## ordered Mg0.25Zn0.75Se [P-43m], Fe at the Mg position, atomically ordered alloy
HSE results
remark: this method missed its lab check on levels
ZPL energy for electron capture by the +1 charge state: 2.13 eV
reorganization energy for electron capture by the q = +1 defect: 0.29 eV
average phonon energy ⟨ħω⟩ for electron trapping at a defect of charge +1: 25 meV
lower bound on the HR factor for electron capture at charge +1: 11.6
classical activation energy for non-radiative electron capture by a centre of charge +1: 2.90 eV
emission maximum assuming radiative electron capture by a center of charge +1: 1.83 eV

## zinc-blende CdTe, As at the Cd position
r2SCAN+rVV10 with HSE06 band edges + a polaron self-interaction correction results
zero-phonon line (ZPL) for hole capture at q = 0: 1.10 eV
reorganisation energy λ for hole capture by a centre of charge 0: 0.66 eV
mean phonon energy E_ph for capture of a hole by the 0 charge state: 11 meV
lower limit on the Huang–Rhys factor for hole capture by a center of charge 0: 60.3
classical hole capture barrier (q = 0): 0.07 eV

## ordered In0.25Al0.75P [P-43m], Fe at the Al position, atomically ordered alloy
HSE results
remark: this method missed its lab check on levels
ZPL energy for electron capture by the 0 charge state: 1.45 eV
reorganization energy for electron capture by the q = 0 defect: 0.14 eV
average phonon energy ⟨ħω⟩ for electron trapping at a defect of charge 0: 44 meV
lower bound on the HR factor for electron capture at charge 0: 3.3
classical activation energy for non-radiative electron capture by a centre of charge 0: 2.94 eV
emission maximum assuming radiative electron capture by a center of charge 0: 1.31 eV

## ordered ZnSe0.25S0.75 [P-43m], Pb at the Zn position, atomically ordered alloy
HSE results
ZPL energy for electron capture by the +1 charge state: 2.01 eV
reorganization energy for electron capture by the q = +1 defect: 0.43 eV
average phonon energy ⟨ħω⟩ for electron trapping at a defect of charge +1: 33 meV
lower bound on the HR factor for electron capture at charge +1: 13.0
classical activation energy for non-radiative electron capture by a centre of charge +1: 1.48 eV
emission maximum assuming radiative electron capture by a center of charge +1: 1.59 eV

## ordered Mg0.5Zn0.5Se [P-4m2], Hf at the Zn position, atomically ordered alloy
HSE results
zero-phonon line (ZPL) for hole capture at q = +1: 1.97 eV
reorganisation energy λ for hole capture by a centre of charge +1: 0.40 eV
mean phonon energy E_ph for capture of a hole by the +1 charge state: 29 meV
lower limit on the Huang–Rhys factor for hole capture by a center of charge +1: 13.9
classical hole capture barrier (q = +1): 1.53 eV
emission peak energy for radiative hole capture in charge state +1: 1.57 eV

## Zn2SnO4 [P4122], Pt on Sn's site
DD-RSH-CAM results
remark: the carriers may be the host's own; a charge may not be stable
ZPL energy for electron capture by the +1 charge state: 3.19 eV
reorganization energy for electron capture by the q = +1 defect: 1.20 eV
average phonon energy ⟨ħω⟩ for electron trapping at a defect of charge +1: 47 meV
lower bound on the HR factor for electron capture at charge +1: 25.2
classical activation energy for non-radiative electron capture by a centre of charge +1: 0.83 eV
emission maximum assuming radiative electron capture by a center of charge +1: 1.99 eV

## rhombohedral BaTiO3 [R3m], Mn on Ba's site
r2SCAN with HSE06 band edges results
remark: this method missed its lab check on levels
ZPL energy for electron capture by the +2 charge state: 3.16 eV
reorganization energy for electron capture by the q = +2 defect: 2.22 eV
average phonon energy ⟨ħω⟩ for electron trapping at a defect of charge +2: 51 meV
classical activation energy for non-radiative electron capture by a centre of charge +2: 0.10 eV
emission FWHM at room temperature for electron capture in charge state +2: 0.91 eV

## zircon-type ZrSiO4, P at the O position
HSE results
remark: not checked against measurements
zero-phonon line (ZPL) for hole capture at q = -1: 3.91 eV
reorganisation energy λ for hole capture by a centre of charge -1: 0.87 eV
mean phonon energy E_ph for capture of a hole by the -1 charge state: 73 meV
lower limit on the Huang–Rhys factor for hole capture by a center of charge -1: 11.9
classical hole capture barrier (q = -1): 2.66 eV
emission peak energy for radiative hole capture in charge state -1: 3.04 eV

## ordered In0.5Al0.5P [P-4m2], Ti at the Al position
r2SCAN with HSE06 band edges results
remark: this method missed its lab check on levels
ZPL energy for electron capture by the +1 charge state: 1.28 eV
reorganization energy for electron capture by the q = +1 defect: 0.18 eV
average phonon energy ⟨ħω⟩ for electron trapping at a defect of charge +1: 41 meV
lower bound on the HR factor for electron capture at charge +1: 4.4
classical activation energy for non-radiative electron capture by a centre of charge +1: 1.64 eV
emission FWHM at room temperature for electron capture in charge state +1: 0.25 eV